r2SCAN+rVV10 gives Ta2Ba2O7 (Cmcm) a formation energy of -3.35 eV per atom. r2SCAN+rVV10 gives antimony sulfoiodide (P3m1) a formation energy of -0.29 eV per atom. As measured, SbSI (phase not stated) has a formation enthalpy of -25.4 kcal/mol, or -0.367 eV/atom (vapour pressure measurement). r²SCAN predicts that TlSe-type thallium indium ditelluride has a formation energy of -0.49 eV per atom. r2SCAN+D4 gives ZrCd2Cl5 (I4/m) a formation energy of -1.45 eV per atom. rev-vdW-DF2 predicts that cotunnite-type lead bromide has a formation energy of -0.93 eV per atom. Experimentally, PbBr2 (Pnma) has a formation enthalpy of -278.7 kJ/mol (orthorhombic, 298 K). r²SCAN predicts that Ru2ScSi2 (I4/mmm) has a formation energy of -0.85 eV per atom. r2SCAN+rVV10 gives Si2H2Te (Cmcm) a formation energy of 0.05 eV per atom. r2SCAN+rVV10 gives magnesium boron nitride (P63/mmc) a formation energy of -1.07 eV per atom. r²SCAN predicts that Cd4PdS4 (P-43m) has a formation energy of -0.53 eV per atom. r²SCAN gives MnPdAs2 (P-3m1) a formation energy of -0.35 eV per atom. r²SCAN predicts that AuBe (P213) has a formation energy of -0.13 eV per atom. r²SCAN predicts that Nb2Be3B (P-6m2) has a formation energy of -0.43 eV per atom. r²SCAN predicts that Tm2LiPS2 (R3m) has a formation energy of -2.02 eV per atom. r²SCAN predicts that ordered K0.5Li0.5NO3 (P-4) has a formation energy of -0.99 eV per atom. r²SCAN predicts that Li5MgSi2 (P-4m2) has a formation energy of -0.25 eV per atom. r2SCAN+rVV10 gives barium trisulfide (P21212) a formation energy of -1.26 eV per atom.